DFT results

| compound | space group | functional | shear modulus [GPa] | modulus of elasticity [GPa] | Poisson's coefficient ν | calculated density [g cm⁻³] | inverse volume compressibility [GPa] | A^U |
|---|---|---|---|---|---|---|---|---|
| Al4SbAs3 | P-43m | r2SCAN+rVV10 | 40.7 | 102 | 0.26 | 3.89 | 71.0 | 0.50 |
| HfZrTiNi3PdAs4 | Pm | DFT-r2SCAN | 66.4 | 173 | 0.30 | 8.47 | 144 | 0.12 |